First-principles data

PbSe (space group Cmcm), sheet, 1 layer; DFT (PBE); electron affinity 3.2 eV; vs expt.: PbSe (Fm-3m): electron affinity 4.2 eV
2H-WTe2, 2D sheet, 4 layers thick; DFT-LDA; electron affinity 3.8 eV
rock-salt LiF (001), 9.8 Å thick layer; DFT-LDA; electron affinity 0.9 eV; vs expt.: LiF (Fm-3m): electron affinity 1 eV (nanostructure, 15 nm nanocrystalline film on Si(001), not epitaxial, (e)
Ga2NP (11-20) (space group P3m1, No. 156), 5.3 Å thick layer; DFT (PBE); electron affinity 4.4 eV
rock-salt PbTe (001), 9.7 Å thick layer; PW91; electron affinity 3.6 eV; vs expt.: PbTe (Fm-3m): electron affinity 4.7 eV
YNbO4 (space group P21), (100) surface, 10.4 Å film; DFT (PBE); electron affinity 3.9 eV
SrCaH4, slab cut parallel to the (010) plane, thickness ≈ 14 Å, indices referred to the ordered cell; DFT (PBE); electron affinity 0.9 eV
GeSiO4 (110) (space group C222_1, No. 20), 10.0 Å thick layer; vdW-DF-cx; electron affinity 4.2 eV
CdZnSe2 (11-20) (space group P3m1, No. 156), 6.3 Å thick layer; DFT (PBEsol); electron affinity 4.1 eV
Ge2TeSe, 2D sheet; HSE03; electron affinity 3.3 eV
cubic K2PtBr6 (111) (space group Fm-3m, No. 225), 18.3 Å thick layer; DFT (PBE); electron affinity 5.0 eV
rutile ZnF2 (space group P42/mnm), (001) surface, 6.3 Å film; DFT-LDA; electron affinity 3.9 eV
monoclinic AlNbO4 (100), 17.5 Å thick layer; DFT (PBE); electron affinity 4.4 eV
2H-VS2 (space group P63/mmc), sheet, 1 layer; PBE+D3(BJ); electron affinity 5.9 eV
tetragonal BiOCl (space group P4/nmm), sheet, 2 layers; PBE+D4; electron affinity 4.8 eV
MgZnO2 (space group P3m1), (11-20) surface, 9.8 Å film; HSE06@PBE; electron affinity 3.4 eV
Al6As5P (space group Cm), (010) surface, 12.1 Å film; PBE+D3(BJ); electron affinity 4.2 eV
In3P2Sb (100) (space group I-4m2, No. 119), 8.8 Å thick layer; DFT (PBE); electron affinity 4.1 eV
ScAlN2 (110) (space group P4/mmm, No. 123), 10.7 Å thick layer; hybrid DFT (HSE06); electron affinity 1.7 eV
rock-salt MgS (110), 14.6 Å thick layer; DFT (PBEsol); electron affinity 3.3 eV
BN (space group Fmm2), sheet, 5 layers; HSE06@PBE; electron affinity 1.0 eV; vs expt.: BN (cubic, F-43m): electron affinity -0.3 eV
tetragonal perovskite SrHfO3 (100), 8.7 Å thick layer; DFT (PBE); electron affinity 2.3 eV
GaAl3As4 (space group Cm), (010) surface, 4.0 Å film; DFT-LDA; electron affinity 4.0 eV
BiSbSe3 (space group R3m), sheet, 1 layer; DFT-LDA; electron affinity 5.1 eV
Ga5P2As3 (11-20) (space group R3m, No. 160), 5.9 Å thick layer; DFT (PBEsol); electron affinity 4.9 eV
PbSnI6 (space group R3), sheet, 1 layer; optB88-vdW; electron affinity 5.6 eV
LuNbO4 (110) (space group I4_1/amd, No. 141), 7.6 Å thick layer; DFT (PBEsol); electron affinity 3.8 eV
B1 InN (001), 18.6 Å thick layer; DFT (r2SCAN); electron affinity 4.3 eV; vs expt.: InN (P63mc): electron affinity 5.8 eV (approximate)
AgCu3O2 (space group R-3m), (0001) surface, 9.2 Å film; hybrid DFT (HSE06); electron affinity 4.1 eV
Hg4ZnTe5 (space group Imm2), (100) surface, 6.7 Å film; DFT (PBE); electron affinity 3.8 eV
Cs2KRbS6 (010) (space group Cm, No. 8), 11.4 Å thick layer; vdW-DF-cx; electron affinity 2.6 eV
KCl, slab cut parallel to the (110) plane, thickness ≈ 8 Å, Na substituted for the outermost K; PBE+D3(BJ); electron affinity 2.3 eV